Simulation summary

| formula | system | method | remark | result |
|---|---|---|---|---|
| OH-terminated amorphous Al$_2$O$_3$ (7.2 OH nm⁻²) | reaction O-[C6H15Si]* + MoO2Cl2 → O-MoOCl2(O[C6H15Si])* at a full inhibitor layer of butyl(dimethylamino)dimethylsilane (bound by SiMe2(nBu)(NMe2) + H* → SiC6H15* + C2H7N; 2.7 per nm²), 10 Pa gas pressure, 1.11 nm² cell | transition-state theory on ωB97M-V//r2SCAN+rVV10 | not checked against measurements; a higher saddle may lie on the way; an unconfirmed saddle; one patch of a glass that a learned potential made; the product can fall back, so it assumes a further step that takes 1 s; the slab has a lower form; with estimated vibrations | log10 of the net rate per site in s⁻¹, ignoring competing reactions (250 °C) -9.1; log10 of the net rate per site in s⁻¹, ignoring competing reactions (400 °C) -10.0; log10 of the net rate per site in s⁻¹, ignoring competing reactions (550 °C) -10.8 |
| methylated a-SiO$_2$ (SiOCH model) with 2.8 Si-CH$_3$ and 1.4 OH per nm² | reaction O-H* + CoCp(CO)2 → O-Co(CO)2* + CpH (CoCp(CO)2 = dicarbonyl(cyclopentadienyl)cobalt), 10 Pa gas pressure, 1.45 nm² cell | transition-state theory on ωB97M-V//r2SCAN+rVV10 | r2SCAN+rVV10 missed its lab check on sticking probabilities; a structure isn't fully relaxed; one patch of a glass that a learned potential made; the slab may have a lower form | log10 of the net rate per site in s⁻¹, ignoring competing reactions (150 °C) -14.6; log10 of the net rate per site in s⁻¹, ignoring competing reactions (250 °C) -12.0; log10 of the net rate per site in s⁻¹, ignoring competing reactions (350 °C) -10.2; log10 of the net rate per site in s⁻¹, ignoring competing reactions (450 °C) -8.9 |
| clean TiN (100) facet | reaction Mo(MeCp)(CO)2(NO) → O* + C8H7MoNO2* (Mo(MeCp)(CO)2(NO) = dicarbonyl(methylcyclopentadienyl)(nitrosyl)molybdenum) at a full inhibitor layer of bis(dimethylamino)dimethylsilane (bound by SiMe2(NMe2)2 → SiC4H12N* + C2H6N*; 1.1 per nm²), 10 Pa gas pressure, 1.78 nm² cell | transition-state theory on optB88-vdW//r2SCAN+rVV10 | not checked against measurements; from a constrained structure, not a true saddle; its electronic state is in doubt; the rate leaves out the wait in a deeper state, so may be far too fast; the top may be a constrained point on the way into the layer; with estimated vibrations | log10 of the net rate per site in s⁻¹, ignoring competing reactions (150 °C) -0.4; log10 of the net rate per site in s⁻¹, ignoring competing reactions (250 °C) -0.7; log10 of the net rate per site in s⁻¹, ignoring competing reactions (350 °C) -1.0 |
| bare Ru(0001) | reaction RuCpEt(CO)2 → Ru(C5H5)Et(CO)* + CO* (RuCpEt(CO)2 = dicarbonyl(cyclopentadienyl)(ethyl)ruthenium) at a full inhibitor layer of aniline (bound by aniline → C6H6N* + ½ H2; 1.9 per nm²), less one molecule per cell,, 1.57 nm² cell, gas at 10 Pa | transition-state theory on optB88-vdW//r2SCAN+rVV10 | not checked against measurements; with estimated vibrations | log10 of the net rate per site in s⁻¹, ignoring competing reactions (150 °C) 4.2; log10 of the net rate per site in s⁻¹, ignoring competing reactions (250 °C) 4.1; log10 of the net rate per site in s⁻¹, ignoring competing reactions (350 °C) 3.8 |
| amorphous Si3N4 with 4.3 NH2 and 4.3 NH per nm² | reaction N-[C4H8O]* + Hf(MeCp)2Me(OMe) → N-Hf(MeCp)2(OMe)* + [C4H8O]Me* (Hf(MeCp)2Me(OMe) = methoxo(methyl)bis(methylcyclopentadienyl)hafnium) at a full inhibitor layer of butanal (bound by butanal → C4H8O*; 0.9 per nm²), 1.16 nm² cell, gas at 10 Pa | transition-state theory on r2SCAN+rVV10 | not checked against measurements; a structure isn't fully relaxed; from a constrained structure, not a true saddle; its edge-sharing tetrahedra may be unusually reactive; one patch of a glass that a learned potential made; the final products' energy is unknown; the slab has a lower form; with estimated vibrations | log10 of the net rate per site in s⁻¹, ignoring competing reactions (150 °C) -45.7; log10 of the net rate per site in s⁻¹, ignoring competing reactions (250 °C) -37.8; log10 of the net rate per site in s⁻¹, ignoring competing reactions (350 °C) -32.4 |
| amorphous Si$_2$N$_2$O surface terminated with 1.7 NH$_2$, 3.4 OH and 3.4 NH groups per nm² | reaction N-H* + Si2H6 → N-SiH3* + SiH4, 10 Pa gas pressure, 1.18 nm² cell | transition-state theory on ωB97M-V//r2SCAN+rVV10 | r2SCAN+rVV10 missed its lab check on sticking probabilities; its edge-sharing tetrahedra may be unusually reactive; one patch of a glass that a learned potential made; the slab has a lower form; with estimated vibrations | log10 of the net rate per site in s⁻¹, ignoring competing reactions (150 °C) -14.6; log10 of the net rate per site in s⁻¹, ignoring competing reactions (250 °C) -11.7; log10 of the net rate per site in s⁻¹, ignoring competing reactions (350 °C) -9.8; log10 of the net rate per site in s⁻¹, ignoring competing reactions (450 °C) -8.3 |
| clean Mo(110) surface | reaction pyrrole → NC4H4* + H* (by N-H scission), 10 Pa gas pressure, 1.12 nm² cell | transition-state theory on rev-vdW-DF2//r2SCAN+rVV10 | this method missed its lab check on sticking probabilities; with estimated vibrations | log10 of the net rate per site in s⁻¹, ignoring competing reactions (150 °C) 4.3; log10 of the net rate per site in s⁻¹, ignoring competing reactions (250 °C) 4.4; log10 of the net rate per site in s⁻¹, ignoring competing reactions (350 °C) 4.4; log10 of the net rate per site in s⁻¹, ignoring competing reactions (450 °C) 4.4 |
| Si(100) (2×1) reconstructed surface with every dimer atom capped by one H | reaction Si-H* + Hf(MeCp)2Me2 → Si-Hf(MeCp)2Me* + CH4 (Hf(MeCp)2Me2 = dimethylbis(methylcyclopentadienyl)hafnium), 10 Pa gas pressure, 1.18 nm² cell | transition-state theory on optB88-vdW//r2SCAN+rVV10 | r2SCAN+rVV10 missed its lab check on sticking probabilities; crowded by its periodic images | log10 of the net rate per site in s⁻¹, ignoring competing reactions (150 °C) -6.0; log10 of the net rate per site in s⁻¹, ignoring competing reactions (250 °C) -5.2; log10 of the net rate per site in s⁻¹, ignoring competing reactions (350 °C) -4.7; log10 of the net rate per site in s⁻¹, ignoring competing reactions (450 °C) -4.3 |
| OH-terminated amorphous HfO$_2$ (6.7 OH nm⁻²) | reaction O-H* + HfCp(NMe2)3 → O-Hf(C5H5)(NMe2)2* + HNMe2 (HfCp(NMe2)3 = (cyclopentadienyl)tris(dimethylamido)hafnium) at a full inhibitor layer of isopropanol (bound by iPrOH + OH* → C3H7O* + H2O; 5.0 per nm²), less one molecule per cell,, 10 Pa gas pressure, 1.19 nm² cell | transition-state theory on optB88-vdW//r2SCAN+rVV10 | not checked against measurements; from a constrained structure, not a true saddle; one patch of a glass that a learned potential made; the final products' energy is unknown; with estimated vibrations | log10 of the net rate per site in s⁻¹, ignoring competing reactions (150 °C) -47.6; log10 of the net rate per site in s⁻¹, ignoring competing reactions (250 °C) -39.9; log10 of the net rate per site in s⁻¹, ignoring competing reactions (350 °C) -34.6 |
| clean Cu(111) surface | reaction HfCp(NMe2)3 → Hf(C5H5)(NMe2)2* + NMe2* (HfCp(NMe2)3 = (cyclopentadienyl)tris(dimethylamido)hafnium) at a full inhibitor layer of butanethiol (bound by BuSH → C4H9S* + ½ H2; 6.1 per nm²), less one molecule per cell,, 10 Pa gas pressure, 1.48 nm² cell | transition-state theory on rev-vdW-DF2//r2SCAN+rVV10 | not checked against measurements; a surface atom is drawn up, over an unknown barrier; from a constrained structure, not a true saddle; its electronic state is in doubt; the final products' energy is unknown; with estimated vibrations | log10 of the net rate per site in s⁻¹, ignoring competing reactions (150 °C) -45.1; log10 of the net rate per site in s⁻¹, ignoring competing reactions (250 °C) -37.5; log10 of the net rate per site in s⁻¹, ignoring competing reactions (350 °C) -32.4 |
| clean (001) surface of C54-type TiSi$_2$ | reaction MoCl5 → MoCl4* + Cl* at a full inhibitor layer of trimethoxy(propyl)silane (bound by Si(nPr)(OMe)3 → SiC5H13O2* + CH3O*; 1.3 per nm²), 10 Pa gas pressure, 1.57 nm² cell | transition-state theory on rev-vdW-DF2//r2SCAN+rVV10 | not checked against measurements; an unconfirmed saddle; its electronic state is in doubt; other bonds change too; the inhibitors move aside, over an unknown barrier; the product can fall back, so it assumes a further step that takes 1 s; the slab has a lower form; with estimated vibrations | log10 of the net rate per site in s⁻¹, ignoring competing reactions (250 °C) 3.8; log10 of the net rate per site in s⁻¹, ignoring competing reactions (400 °C) 3.5; log10 of the net rate per site in s⁻¹, ignoring competing reactions (550 °C) 3.2 |
| bare W(110) | reaction MeSH → CH3S* + H* (by C-H scission; MeSH = methanethiol), 1.13 nm² cell, gas at 10 Pa | transition-state theory on optB88-vdW//r2SCAN+rVV10 | r2SCAN+rVV10 missed its lab check on sticking probabilities; assumes that the H is carried off; with estimated vibrations | log10 of the net rate per site in s⁻¹, ignoring competing reactions (150 °C) 4.1; log10 of the net rate per site in s⁻¹, ignoring competing reactions (250 °C) 4.5; log10 of the net rate per site in s⁻¹, ignoring competing reactions (350 °C) 4.5; log10 of the net rate per site in s⁻¹, ignoring competing reactions (450 °C) 4.4 |
| Cu2O(100) with 5.6 bridging OH per nm² (a model of copper's native oxide) | reaction O-H* + Ru(tmm)(CO)3 → O-Ru(CO)3(tmm·H)* (Ru(tmm)(CO)3 = tricarbonyl(trimethylenemethane)ruthenium) at a full inhibitor layer of butylphosphonic acid (bound by BuPO3H2 + OH* → PC4H10O3* + H2O; 5.6 per nm²), less one molecule per cell,, 1.43 nm² cell, gas at 10 Pa | transition-state theory on rev-vdW-DF2//r2SCAN+rVV10 | not checked against measurements; from a constrained structure, not a true saddle; the final products' energy is unknown; the reference layer relaxed to a lower form; with estimated vibrations | log10 of the net rate per site in s⁻¹, ignoring competing reactions (150 °C) -59.9; log10 of the net rate per site in s⁻¹, ignoring competing reactions (250 °C) -48.6; log10 of the net rate per site in s⁻¹, ignoring competing reactions (350 °C) -40.9 |
| amorphous InGaZnO4 with 6.9 OH per nm² | reaction C6H6N* + H* → aniline at a full inhibitor layer of aniline (bound by aniline + OH* → C6H6N* + H2O; 4.3 per nm²), 1.16 nm² cell | transition-state theory on HSE06-D3(BJ)//r2SCAN+rVV10 | r2SCAN+rVV10 missed its lab check on layers' densities and losses; one patch of a glass that a learned potential made; the loss may only thin the layer; the slab has a lower form | log10 of the net rate per site in s⁻¹, ignoring competing reactions (150 °C) -4.5; log10 of the net rate per site in s⁻¹, ignoring competing reactions (250 °C) -1.1; log10 of the net rate per site in s⁻¹, ignoring competing reactions (350 °C) 1.3; log10 of the net rate per site in s⁻¹, ignoring competing reactions (450 °C) 3.0 |
| amorphous MoO3 with 4.1 OH per nm² (a model of molybdenum's native oxide) | reaction O-H* + HfCpCl3 → O-HfCl3* + CpH (HfCpCl3 = trichloro(cyclopentadienyl)hafnium), 1.46 nm² cell, gas at 10 Pa | transition-state theory on rev-vdW-DF2//r2SCAN+rVV10 | this method missed its lab check on sticking probabilities; one patch of a glass that a learned potential made; with estimated vibrations | log10 of the net rate per site in s⁻¹, ignoring competing reactions (150 °C) -7.5; log10 of the net rate per site in s⁻¹, ignoring competing reactions (250 °C) -6.5; log10 of the net rate per site in s⁻¹, ignoring competing reactions (350 °C) -5.7; log10 of the net rate per site in s⁻¹, ignoring competing reactions (450 °C) -5.2 |
| m-ZrO$_2$($\bar{1}$11) hydroxylated with 4.5 bridging OH nm⁻² | reaction [C4H9S]* + HfCl4 → Cl* + [C4H9S]HfCl3 at a full inhibitor layer of butanethiol (bound by BuSH + OH* → C4H9S* + H2O; 3.0 per nm²), less one molecule per cell,, 10 Pa gas pressure, 1.33 nm² cell | transition-state theory on HSE06-D3(BJ)//r2SCAN+rVV10 | not checked against measurements; from a constrained structure, not a true saddle; the adsorbed product is only the whole precursor, with a bridging ligand; the products lie above the transition state; the top may be a constrained point on the way into the layer; with estimated vibrations | log10 of the net rate per site in s⁻¹, ignoring competing reactions (150 °C) -24.3; log10 of the net rate per site in s⁻¹, ignoring competing reactions (250 °C) -15.9; log10 of the net rate per site in s⁻¹, ignoring competing reactions (350 °C) -10.2 |
| clean TiC (100) facet | reaction MoO2Cl2 → MoO2Cl* + Cl*, 10 Pa gas pressure, 1.21 nm² cell | transition-state theory on optB88-vdW//r2SCAN+rVV10 | r2SCAN+rVV10 missed its lab check on sticking probabilities; the product can fall back, so it assumes a further step that takes 1 s; the saddle may be that of another motion | log10 of the net rate per site in s⁻¹, ignoring competing reactions (150 °C) -9.3; log10 of the net rate per site in s⁻¹, ignoring competing reactions (250 °C) -7.2; log10 of the net rate per site in s⁻¹, ignoring competing reactions (350 °C) -5.8; log10 of the net rate per site in s⁻¹, ignoring competing reactions (450 °C) -4.8 |
| (2×1)-reconstructed Si$_{0.5}$Ge$_{0.5}$(100) with each dimer atom capped by one H | reaction aniline → NHPh* + H* (by N-H scission, opening one of the surface's Si-Ge bonds), 10 Pa gas pressure, 1.22 nm² cell | transition-state theory on ωB97M-V//r2SCAN+rVV10 | r2SCAN+rVV10 missed its lab check on sticking probabilities; one random arrangement of the alloy; the product can fall back, so it assumes a further step that takes 1 s | log10 of the net rate per site in s⁻¹, ignoring competing reactions (150 °C) -7.0; log10 of the net rate per site in s⁻¹, ignoring competing reactions (250 °C) -7.1; log10 of the net rate per site in s⁻¹, ignoring competing reactions (350 °C) -8.1; log10 of the net rate per site in s⁻¹, ignoring competing reactions (450 °C) -8.8 |